{"compound": "diamond cubic Si", "space_group": "Fd-3m", "system": "Au on Si's site next to interstitial C, charge 0, spin 3/2, about Cs symmetry, nucleus: Si with 1 C at 1.83 Å, 3 Si at 2.32 to 2.50 Å and 1 Au at 2.48 Å, 1.83 Å from the atom with the most spin", "method": "PBEsol on HSE06 geometries", "remark": "a state with opposed spins is lower; the ground state is unsure; not a gapped ground state in this method", "net spin on the atom (in its Voronoi cell) [electrons]": 0.137}
{"compound": "m-HfO2", "system": "Au-for-Hf substitution (Au_Hf), charge +2, spin 1/2, about C1 symmetry, nucleus: Hf with 7 O at 2.01 to 2.29 Å, 2.19 Å from the atom with the most spin, mean of 2 alike", "method": "r²SCAN on HSE06 geometries", "net spin on the atom (in its Voronoi cell) [electrons]": -0.010}
{"compound": "4H-SiC", "space_group": "P63mc", "system": "F interstitial paired with a vacant Si site (F_i–Va_Si), 4H polytype, charge 0, spin 3/2, on the hexagonal site of Si, about Cs symmetry, nucleus: F with 1 C at 1.44 Å, part of the defect, 2.45 Å from the atom with the most spin", "method": "r²SCAN on HSE06 geometries", "remark": "a state with opposed spins is lower; not HSE06's ground state", "net spin on the atom (in its Voronoi cell) [electrons]": 0.132}
{"compound": "beta-Si3N4", "system": "O interstitial paired with a Si-on-N antisite (O_i–Si_N), charge 0, spin 1/2, on the N site with 3 Si at a mean 1.74 Å, about C1 symmetry, nucleus: Si with 4 N at 1.71 to 1.74 Å, 3.44 Å from the atom with the most spin", "method": "HSE06", "remark": "this charge is never the stable one", "net spin on the atom (in its Voronoi cell) [electrons]": 0.002, "net s spin on the atom (in its PAW sphere) [electrons]": 0.001}